DFT results

[ωB97M-V//r²SCAN+rVV10 with a CCSD(T) cluster correction] otherwise H-passivated Si(001)-2×1 surface, reaction Ge2H5* → GeH* + GeH4(g) (elimination from an adsorbed fragment; the group's GeH3 leaves with one of its own H atoms) at the two atoms of one dimer (Ge-Ge2H5 and Ge-H), lateral cell area of 2.36 nm² (remark: not checked against measurements): reaction energy including product desorption = 1.68 eV, energy change of reaction up to the adsorbed products = 1.39 eV, energy cost of desorbing the gaseous product from the surface = 0.29 eV
[transition-state theory on optB88-vdW//r²SCAN+rVV10] OH-terminated amorphous Al2O3 (7.2 OH nm⁻²), reaction Mo(C6H6)2 → Mo(C6H6)* + C6H6 at a full inhibitor layer of bis(dimethylamino)dimethylsilane (bound by SiMe2(NMe2)2 + H* → SiC4H12N* + C2H7N; 1.8 per nm²), less one molecule per cell,, 1.11 nm² surface unit cell, gas-phase pressure of 10 Pa (remark: not checked against measurements; a structure isn't fully relaxed; from a constrained structure, not a true saddle; one patch of a glass that a learned potential made; the slab has a lower form; the true top may be higher; with estimated vibrations): log10 of the site-normalized net reaction rate in s⁻¹ at 150 °C, with competing channels neglected = -16.5, log10 of the site-normalized net reaction rate in s⁻¹ at 250 °C, with competing channels neglected = -11.8, log10 of the site-normalized net reaction rate in s⁻¹ at 350 °C, with competing channels neglected = -9.4
[r²SCAN ΔSCF] amorphous HfO2 between W(110) electrodes with 6.2 more O per nm², O atom (bonded to 2 W at 2.15 to 2.16 Å and 2 Hf at 2.21 to 2.35 Å; 1.6 Å into the amorphous HfO2 from the electrode's outer plane) in a stack (remark: atoms' shifts narrowly missed their lab check; one small model of the interface; the stack has a lower, rebuilt form; the shift's zero is unsure by a few tenths of an eV): ΔEB(O 1s) relative to the a-HfO2 average taken 3–5.5 Å from the metal electrode = -0.47 eV
[rev-vdW-DF2] CH3CCHC(CH3)O adsorbed on Al/Ni-terminated NiAl(110): sum of net atomic Bader charges over the adsorbate = -1.99 e, adsorption-induced work function shift Δφ for a surface area of 0.94 nm² per adsorbate = -0.57 eV, harmonic ν_max of the adsorbate = 3006 cm^-1
[HSE06 on r²SCAN geometries] a-In-Zn-O (cation ratio In:Zn = 1:1), In atom (bonded to 6 O; 3.35 Å from the defect) at an O vacancy holding one H (charge -1; as H on metal; the missing O was bonded to 2 In and 1 Zn; nearest metals In at 1.6 Å, In at 1.8 Å, Zn at 2.3 Å, In at 3.2 Å and In at 3.3 Å) (remark: such values missed their lab check, which had only other elements; a learned potential made the glass; the structure isn't a minimum in HSE06; it may ionize in a larger cell; metals trap two of the electrons, and in HSE06 such forms are almost never as stable as charge +1): ¹¹⁵In quadrupole coupling C_Q (eQV_zz/h) = -171 MHz
[HSE06 hybrid DFT] 3C-SiC (F-43m), vacancy of C next to a vacancy of Si, in its lowest form at each charge (remark: not checked against measurements): V_rel (q = 0) = -1.5 Å³, strain derivative of the formation energy in charge state 0 under tensile biaxial strain in the (001) plane = 29 meV/%, strain derivative of the defect formation energy for uniaxial stress along [110] (tensile strain positive), charge state 0, minimum over defect orientations = -20 meV/%, highest slope of formation energy vs. tensile strain among defect orientations, uniaxial stress along [110], charge 0 = 50 meV/%
[r²SCAN-D4//ωB97X-D3(BJ)] gaseous RuCl3⁺, triplet, cation of: ruthenium trichloride: change in electronic energy from triplet to quintet = 0.11 eV
[scalar-relativistic Hartree-Fock] Mn + Xe system (two neutral atoms in free space), lowest electronic state found, relative to the separated-atom limit (remark: not checked against measurements): V(r = 2.2 Å) = 4.016 eV, V(r = 2.4 Å) = 2.500 eV, V(r = 2.6 Å) = 1.629 eV, V(r = 2.8 Å) = 1.094 eV, V(r = 3 Å) = 0.747 eV, V(r = 3.25 Å) = 0.465 eV
[HSE06 hybrid DFT] N vacancy in the interfacial region of pseudomorphic Al0.25Ga0.75N on GaN(0001), 1.6 Å into the Al0.25Ga0.75N from interface 2, the N face, (000-1), of GaN against Al0.25Ga0.75N, at a site bonded to 1 Al + 3 Ga (remark: one site in one model; this method missed its lab check): one third of the trace of the 69Ga hyperfine tensor A, atom with the most spin, charge state +2 = 81.5 MHz
[rev-vdW-DF2 on r²SCAN+rVV10 geometries] a-SiOCN containing 11 at.% H (Si40O40N18C10H14 cell), reaction Si-C + NH3 → Si-NH2 + H-C of one molecule with one Si-C bond, single representative site, bond length 1.86 Å, nearest neighbors 2 O, 1 N and 1 C for the attacked Si and 2 H and 2 Si for the leaving C, whose other bonds lie at 109°, 110° and 112° to the breaking bond (remark: not checked against measurements; the glass is a bond-switching model): pre-reaction complex (PRC) formation energy from the free gas molecule and the empty glass host = -0.52 eV
[RPBE on rescaled PBEsol geometries] cubic titanium mononitride (TiN) (Fm-3m), step B, running along a close-packed row and exposing a triangular microfacet, on the nitrogen-terminated (111) surface, stepped (331) surface, 6.0 Å terraces separated by unreconstructed monolayer-high steps, edge termination favored by PBEsol at the middle of the chemical potential range, least coordinated site N with 3 neighbors, 0.67 N atoms per period short of the bulk-plus-terrace count (remark: such dipoles came out smaller than the few measured ones): dipole moment per step-edge period μ_step (positive for a work function decrease) = 1.474 D
[HSE06//r²SCAN+rVV10] hydroxylated monoclinic ZrO2(-111) surface bearing 4.5 bridging OH/nm², after 4.5 OH/nm² were substituted by Br, A = 1.33 nm² per surface cell: change in vacuum level on surface modification, aligned to the potential in the slab interior = 1.68 eV
[LAK on r²SCAN geometries] non-crystalline In–Ga–Zn oxide with [In]:[Ga]:[Zn] = 4:1:1, O atom (bonded to 2 In and 1 Ga; 3.46 Å from the defect) at interstitial H (charge -1; as a hydroxyl; nearest metals Ga at 2.5 Å, Zn at 2.7 Å, In at 2.7 Å, Zn at 3.1 Å and In at 3.2 Å) (remark: such values missed their lab check; a learned potential made the glass; it may ionize in a larger cell; metals trap two of the electrons, and in HSE06 such forms are almost never as stable as charge +1): NQCC C_Q for ¹⁷O = -3.45 MHz
[ωB97M-V/SMD//B3LYP-D4] aqueous cleavage of the Si-O bond of Si(CH3)3-OSi(OH)3 (a cluster model of a silylated oxide or low-k film) by HF with acetic acid, associative mechanism, 3 additional explicit waters, preformed etchant complex at 1 mol/L (remark: this method missed its lab check): maximum Gibbs energy rise from the reactants or any minimum to a later transition state at 25 °C = 92.0 kJ mol⁻¹, log10 of the Eyring rate constant per bond (s⁻¹) at 25 °C and 1 M preassociated etchant = -3.3
[ωB97M-V//ωB97X-D3(BJ)] metathesis reaction HfCl4(g) + SiH3N(CH3)2(g) → Hf(N(CH3)2)Cl3(g) + SiH3Cl(g) (remark: not checked against measurements): enthalpy of reaction at 298 K = 22.8 kJ mol⁻¹, Gibbs free energy change for the reaction at 100 °C and 1 bar = 21.8 kJ mol⁻¹, Gibbs free energy change for the reaction at 200 °C and 1 bar = 21.9 kJ mol⁻¹, Gibbs free energy change for the reaction at 300 °C and 1 bar = 22.1 kJ mol⁻¹, Gibbs free energy change for the reaction at 400 °C and 1 bar = 22.4 kJ mol⁻¹
[ωB97M-V//ωB97X-D3(BJ)] gaseous SiCpMe3, name: (cyclopentadienyl)trimethylsilane: cation energy change on optimisation from the neutral molecule's geometry = -0.37 eV